First-principles data

At the r2SCAN meta-GGA level, Hf-site Rh in monoclinic HfO2 (N↑ − N↓ equivalent to 1 μB at q = -2 and 0 μB at q = -3, higher-lying local minimum at q = -2) (remark: the host also self-traps holes; such values missed their lab check) shows a photoluminescence linewidth at 0 K for recombination of a valence-band hole with the defect in charge state -3 of 0.46 eV.